First-principles data

compound	symmetry	case	method	remark	result
TiTaN2	I41/amd	Mg on Ti's site, an ordered alloy	PBEsol on r²SCAN geometries	not checked against measurements	Mg impurity formation energy, referenced to bulk Mg and bulk Ti 1.11 eV
WC	P-6m2	Zr on W's site	r2SCAN	not checked against measurements; may not be converged with the cell's size	Zr impurity formation energy, referenced to bulk Zr and bulk W 1.08 eV
Mn_i in a-SiCN:H ([H] = 39 at.%)	-	q = +1 e, Fermi level in mid-gap, arithmetic mean over the global-minimum sites of the cells	HSE06 on r²SCAN geometries	not checked against measurements; the glass is a bond-switching model	E_sol vs. isolated Mn atom -0.53 eV
HfC	Fm-3m, No. 225	Rh atom occupying a C lattice site (Rh_C), chemical potentials bounded by the elemental phases or spontaneous vacancy formation, competing compounds not considered	PBEsol on r²SCAN geometries	not checked against measurements	Rh impurity formation energy in the Hf-rich limit, referenced to bulk Rh 3.76 eV; Rh impurity formation energy in the C-rich limit, referenced to bulk Rh 4.98 eV
HfN	Fm-3m	Pd on Hf's site	r2SCAN	not checked against measurements	Pd impurity formation energy, referenced to bulk Pd and bulk Hf 3.54 eV
an extra Hf atom in amorphous HfO2	-	charge +4, Fermi level at mid-gap, mean over cells' lowest sites	DD-PBE0 on r²SCAN geometries	not checked against measurements; a learned potential made the glass; the glass settled further in some cells	E_sol vs. isolated Hf atom -11.21 eV
Nb2N	P-31m, No. 162	Pt atom occupying a N lattice site (Pt_N), lowest-energy inequivalent site	optB86b-vdW on r²SCAN geometries	not checked against measurements	Pt impurity formation energy, referenced to bulk Pt and N2 6.95 eV
AuAl2	Fm-3m, No. 225	Ir atom occupying an Al lattice site (Ir_Al), chemical potentials bounded by the elemental phases or spontaneous vacancy formation, competing compounds not considered	RPBE on r²SCAN geometries	not checked against measurements	Ir impurity formation energy in the Au-rich limit, referenced to bulk Ir 0.83 eV; Ir impurity formation energy in the Al-rich limit, referenced to bulk Ir 1.45 eV